Simulation summary

With DFT-r2SCAN, we obtain for CuTi2Bi3 (No. 115) a cell parameter a of 3.920 Å and a lattice parameter c of 8.467 Å.
With vdW-DF-C09, we obtain for the (110) surface of BaCoTaO5 (C2/c) (10.6 Å film) an electron affinity of 3.8 eV.
Calculations on Sr2CaIr (No. 62) with vdW-DF3-opt1 (remark: doubtful: it includes the strain energy of another functional's geometry) yield a ΔH_f of -0.3 eV/atom.
Calculations on Fe6NiPtN2 (Fm-3m) with PET-OMat-S (machine-learned potential) yield a ΔH_f of -0.1 eV/atom.
With DFT-HSE06, we obtain for a (0001) slab of Pt3Al2 (No. 194) (d_slab = 6.5 Å) (remark: doubtful) a N(E) within ~0.2 eV of E_F of 0.276 states/eV per atom.
With PET-OMat-S (machine-learned potential), we obtain for Li substituting for Pd (site 1 of 2) in La8PtPd5 (I-4) (1 in 10) an energy of substitution of 2.2 eV.
Calculations on AgCu4Sn (No. 216) with DFT (LDA) yield a N(E) within ~0.4 eV of E_F of 0.369 states/eV per atom.
With DFT-r2SCAN, we obtain for a (110) slab of Ba4SrAu (No. 11) (d_slab = 10.6 Å) a mean nearest-neighbour (NN) spacing of 3.480 Å, a slab thickness between the outermost nuclei of 9.728 Å and a minimum interatomic distance of 3.096 Å.
Calculations on TiVNi2Si3Ge (C2/m) with N12 yield a N(E) within ~0.4 eV of E_F of 0.625 states/eV per atom.
Calculations on a (110) slab of V2Ru2Ga (No. 63) (d_slab = 5.9 Å) with DFT (LDA) (remark: doubtful: it includes the strain energy of another functional's geometry) yield an E_surf of 3.2 J m-2.
Calculations on Te substituting for I (site 1 of 3) in CsRb4I5 (Immm) (1 in 15) with DFT-PBEsol yield a total magnetic moment per cell of 1 μ_B.
Calculations on the (11-20) surface of Ru (R-3m) (4.0 Å film) with r2SCAN+SOC yield a WF of 4.3 eV. In experiments on Ru (hcp, P63/mmc), the work function is 4.71 eV (298 K).